DFT results

CoFePI, nanosheet, +1% biaxial strain in its plane / DFT-LDA (remark: doubtful) / work function φ 3.26 eV
H2CoO2, sheet, spins parallel / GGA-PBEsol / work function φ 1.77 eV
NbMoS4, sheet / GGA-PBEsol / work function φ 6.06 eV
Ti₄Se₃Te₅, nanosheet, on the lattice of Zr4Se3Te5 / DFT-LDA (remark: doubtful) / work function φ 5.26 eV